Calculated properties

Crystal & Space group & Case & Method & Remark & Result \\
\hline
gas-phase silylation reaction IrCl(CO)₃ + SiH₂Cl₂ → Ir(SiHCl₂)(CO)₃ + HCl & - & - & ωB97M-V//ωB97X-D3(BJ) & not checked against measurements & transition-state enthalpy at 298 K (relative to the separated reactants, singlet path, step 2 of 2) 45.0 kJ/mol \\
Al(CH2CHCH2)(N(CH3)2) adsorbed on Al-terminated Ni2Al3(10-11) & - & - & rev-vdW-DF2 & - & C-N bond length within the adsorbate 1.48 Å \\
vacant Si site near the boundary between Si₂N₂O and a Si(001) substrate & - & 5.2 Å into the Si from interface 1, at a site bonded to 4 Si & DFT (r2SCAN) & one site in one model; one charge is only metastable; a nearby site is lower; a lower state of another sort isn't counted; the same calculation in HSE06 missed its lab check & transition level above valence band of Si (+2/+1) -0.37 eV; transition level above valence band of Si (+1/0) -0.32 eV; transition level above valence band of Si (-1/-2) 0.91 eV \\
ordered Hf₀.₅Zr₀.₅O₂ & No. 7 & Y–W defect pair (Y_Hf–W_Hf), polar orthorhombic phase, Hf and Zr in alternate (001) planes, charge -1, spin 1, about C1 symmetry, nucleus: Zr with 7 O at 2.04 to 2.31 Å, 3.43 Å from the atom with the most spin & r2SCAN on HSE06 geometries & hardly checked against measurements for such a metal; the isotropic part is numerically unsure by about 3 MHz; the isotropic part lacks core polarization; in a test radical the isotropic part was over 25% off the all-electron value & isotropic ⁹¹Zr hyperfine coupling a -4.00 MHz \\